DFT results

aminated m-HfO2(001) (3.8 μ-NH2/nm², 3.8 μ-OH/nm²) + 7.6 adsorbed HF/nm², 1.05 nm² slab cell by r2SCAN+rVV10 (remark: a rebuilt layer, which a real surface needn't reach; the starting surface has a lower form) => mean Bader charge of added H bonded to 1 N 0.46 e, mean H-N bond distance for added H coordinated to 1 N 1.042 angstrom